First-principles data

With r2SCAN, we obtain for PtBaSi₃(100) (space group #107) (slab thickness = 8.8 Å) (remark: doubtful) a density of states within about 0.2 eV of the Fermi level of 0.359 states/eV per atom.